DFT results

HISS gives the (010) surface plane of Cu2GeHgS3Se (space group Cm, no. 8) (film 11.7 angstroms in thickness) a calculated E_gap of 2.08 eV.
r2SCAN gives a neutral Pt-site vacancy in Pd5Pt3 (space group R-3m, no. 166) (32-atom host supercell) a density of states within about 0.4 eV of the Fermi energy of 1.554 states/eV per atom.
PBEsol predicts that the (110) surface plane of Ni2VZn (space group P4/mmm, no. 123) (film 7.2 angstroms in thickness) has a work function of 4.65 eV.
HSE06 gives a neutral La-site vacancy in LaNNiSi (space group P4/nmm, no. 129) (32-atom host supercell) a density of states within about 0.4 eV of the Fermi energy of 0.311 states/eV per atom.
PET-OMAD-S (machine-learned potential) gives SnGe2Si5 (space group P-42m) a mean atomic volume of 22.2 Å³ per atom.
vdW-DF2 gives a Br dopant on an O site (site 4 of 8) in silica (space group C2/m, no. 12) (1 of 24 replaced) a total spin magnetic moment of the cell of 1.001 μB and a largest on-site spin moment of 0.254 μB.
LDA gives a neutral Se-site vacancy (next to 1 Ag and 3 Sn) in Ag2CoSe8Sn3 (space group R-3m, no. 166) (28-atom host supercell) a density of states within about 0.4 eV of the Fermi energy of 0.334 states/eV per atom, a DOS spin polarization near E_F of 6.85 %, a total spin magnetic moment of the cell of 0.666 μB and a largest on-site spin moment of 0.679 μB.
TM gives Ca3Cu2Ga9 (space group Immm) (remark: doubtful: it includes the strain energy of another functional's geometry) a formation energy of -0.42 eV atom⁻¹.
PBEsol gives the (11-20) surface plane of Ba2BiLi2Sb (space group P-6m2, no. 187) (film 9.8 angstroms in thickness) an ionization potential of 3.13 eV.
r2SCAN predicts that the (100) surface of NiNbGe2 (space group P4/nmm) (11.0 Å film) (remark: doubtful) has a surface energy per unit area of 1.96 J m-2.
TM predicts that Ir2RuW3 (space group P4/mmm, no. 123) (remark: doubtful: it includes the strain energy of another functional's geometry) has a formation energy of -0.15 eV atom⁻¹.
HSE12s predicts that Cu2GeS2Se (space group Cc, no. 9) has an electron effective mass of 0.18 m₀.